Computed values

Nd11Ni4In9 (Cmmm)
functional: DFT-PBE
enthalpy of formation: -0.5 eV atom⁻¹

K5AgSe3 (P-62m)
functional: DFT (r2SCAN)
enthalpy of formation: -1.0 eV atom⁻¹

W6C5 (C2/m)
functional: DFT (r2SCAN)
remark: doubtful: it includes the strain energy of another functional's geometry
enthalpy of formation: 0.1 eV atom⁻¹

Ta2SnS6 (C2/m)
functional: PET-OMAD-S (machine-learned potential)
remark: doubtful: it includes the strain energy of another functional's geometry
enthalpy of formation: -0.8 eV atom⁻¹

ReTe2 (P-3m1)
functional: rev-vdW-DF2
enthalpy of formation: 0.3 eV atom⁻¹

YSc4InN6 (Cm)
functional: DFT (LDA)
remark: doubtful: it includes the strain energy of another functional's geometry
enthalpy of formation: -1.8 eV atom⁻¹

AlN (P-6m2)
functional: PET-OMAD-S (machine-learned potential)
remark: doubtful: it includes the strain energy of another functional's geometry
enthalpy of formation: -1.0 eV atom⁻¹
expt.: AlN (hexagonal, P63mc): formation enthalpy -318 kJ/mol, or -1.65 eV/atom (298.15 K)

AgGa4 (P-6m2)
functional: SevenNet-l3i5 (machine-learned potential)
enthalpy of formation: 0.0 eV atom⁻¹